Computed values

| crystal | symmetry | case | method | density of states within about 0.2 eV of the Fermi level [states/eV per atom] |
|---|---|---|---|---|
| Zr2NbSe6 | C2/m | sheet, 1 layer | rVV10 | 0.403 |
| CuAlGe(110) surface | F-43m | film thickness 6.1 Å | HSE06 | 0.389 |